First-principles data

* Sc2CrHfS6 (R3): r2SCAN quadrupole coupling size (Hf) 688 MHz, highest NQR line (Hf) 146 MHz
* Ba$_2$SbO$_2$SBr (P2$_1$/m): r2SCAN+rVV10 quadrupole coupling size (O) 5.08 MHz, highest NQR line (O) 1.52 MHz, field gradient Vzz (S) 10.2 ×10²¹ V/m², field gradient's asymmetry (S) 0.30, quadrupole coupling size (S) 17.1 MHz, highest NQR line (S) 8.68 MHz
* MgPd$_3$Ga$_2$ (P4/mmm): r2SCAN quadrupole coupling size (Ga) 2.61 MHz, highest NQR line (Ga) 1.30 MHz
* Sr$_2$Pd$_3$Sb (R-3m): r2SCAN quadrupole coupling size (Pd) 109 MHz, highest NQR line (Pd) 32.0 MHz, field gradient Vzz (Sb) 16.0 ×10²¹ V/m², field gradient's asymmetry (Sb) 0.00, quadrupole coupling size (Sb) 210 MHz, highest NQR line (Sb) 63.0 MHz
* Ti2MoSi (P4/mmm): r2SCAN quadrupole coupling size (Mo) 2.60 MHz, highest NQR line (Mo) 0.780 MHz, field gradient Vzz (Si) 0.81 ×10²¹ V/m², field gradient's asymmetry (Si) 0.00
* K$_2$Cu$_3$CdF$_{12}$ (R-3m): r2SCAN quadrupole coupling size (Cu) 50.1 MHz, highest NQR line (Cu) 25.1 MHz, field gradient Vzz (Cd) 11.5 ×10²¹ V/m², field gradient's asymmetry (Cd) 0.10
* ZrNbAs (Pnma): r2SCAN quadrupole coupling size (Nb) 40.4 MHz, highest NQR line (Nb) 6.67 MHz, field gradient Vzz (As) 4.28 ×10²¹ V/m², field gradient's asymmetry (As) 0.19, quadrupole coupling size (As) 32.2 MHz, highest NQR line (As) 16.2 MHz
* Cs$_2$TeI$_2$Br$_4$ (I4/mmm): r2SCAN+rVV10 quadrupole coupling size (Br) 278 MHz, highest NQR line (Br) 139 MHz
* Ta$_2$Co$_3$Si (P6$_3$/mmc): r2SCAN quadrupole coupling size (Co) 13.1 MHz, highest NQR line (Co) 2.58 MHz, field gradient Vzz (Si) -2.05 ×10²¹ V/m², field gradient's asymmetry (Si) 0.00
* BaRuSnP (P4/nmm): r2SCAN+rVV10 quadrupole coupling size (Ru) 44.2 MHz, highest NQR line (Ru) 13.2 MHz, field gradient Vzz (Sn) -11.2 ×10²¹ V/m², field gradient's asymmetry (Sn) 0.00, field gradient Vzz (P) -2.11 ×10²¹ V/m², field gradient's asymmetry (P) 0.00
* La2Pd3GaAl4 (P-4m2): r2SCAN quadrupole coupling size (Ga) 31.1 MHz, highest NQR line (Ga) 15.6 MHz
* CrTi$_3$Te$_8$ (R-3m): r2SCAN+rVV10 quadrupole coupling size (Ti) 16.7 MHz, highest NQR line (Ti) 3.59 MHz
* K$_2$Mn$_2$C$_{12}$O$_{12}$·2H$_2$O (P2$_1$/c): r2SCAN+rVV10 quadrupole coupling size (Mn) 32.3 MHz, highest NQR line (Mn) 9.27 MHz
* C$_{10}$H$_{15}$NO (P2$_1$): r2SCAN+rVV10 quadrupole coupling size (N) 4.83 MHz, highest NQR line (N) 3.67 MHz
* ScMoO4Cl (C2/m): r2SCAN quadrupole coupling size (Mo) 0.731 MHz, highest NQR line (Mo) 0.206 MHz, field gradient Vzz (Cl) -5.48 ×10²¹ V/m², field gradient's asymmetry (Cl) 0.50, quadrupole coupling size (Cl) 10.8 MHz, highest NQR line (Cl) 5.64 MHz
* BaGaBi (P6$_3$mc): r2SCAN+rVV10 quadrupole coupling size (Ga) 9.59 MHz, highest NQR line (Ga) 4.80 MHz, field gradient Vzz (Bi) -18.1 ×10²¹ V/m², field gradient's asymmetry (Bi) 0.00, quadrupole coupling size (Bi) 184 MHz, highest NQR line (Bi) 30.7 MHz
* Sr$_2$Ru$_5$B$_4$ (Fmmm): r2SCAN quadrupole coupling size (B) 0.861 MHz, highest NQR line (B) 0.438 MHz
* Ca$_2$Ta$_2$VO$_8$ (C2/c): r2SCAN+U quadrupole coupling size (Ta) 500 MHz, highest NQR line (Ta) 103 MHz, field gradient Vzz (V) -1.82 ×10²¹ V/m², field gradient's asymmetry (V) 0.58, quadrupole coupling size (V) 2.29 MHz, highest NQR line (V) 0.474 MHz
* LaRu$_4$P$_3$ (P4/mmm): r2SCAN quadrupole coupling size (Ru) 33.5 MHz, highest NQR line (Ru) 9.93 MHz
* MgInGa$_{14}$ (Amm2): r2SCAN quadrupole coupling size (In) 49.1 MHz, highest NQR line (In) 8.13 MHz
* ZnNbO3F (C2/m): r2SCAN quadrupole coupling size (Nb) 38.4 MHz, highest NQR line (Nb) 6.39 MHz, field gradient Vzz (F) -7.66 ×10²¹ V/m², field gradient's asymmetry (F) 0.05
* Sr2IrIn6 (P-3m1): r2SCAN quadrupole coupling size (In) 235 MHz, highest NQR line (In) 39.1 MHz
* ZnGa9Al2 (P4/mmm): r2SCAN quadrupole coupling size (Al) 4.27 MHz, highest NQR line (Al) 1.28 MHz
* K$_2$LiIn$_3$I$_6$ (C2/m): r2SCAN+rVV10 quadrupole coupling size (Li) 0.056 MHz, highest NQR line (Li) 0.028 MHz